HSE06 run on hexagonal La2O3 (space group P-3m1, trigonal), vacancy-hydrogen pair (V_O–H_i), charge -3, spin 1, on the O site with 4 La at a mean 2.39 Å, about C3v symmetry, nucleus: La with 7 O at 2.37 to 2.79 Å, 3.87 Å from the atom with the most spin, mean of 3 alike (remark: hardly checked against measurements for such a metal; not fully relaxed; the orbital term is left out, and may be large; the isotropic part lacks core polarization) finished: eigenvalue of the ¹³⁹La hyperfine interaction tensor with the smallest absolute value = -1.18 MHz, principal ¹³⁹La hyperfine coupling of second-largest magnitude = -1.85 MHz, principal ¹³⁹La hyperfine coupling of largest magnitude = 2.95 MHz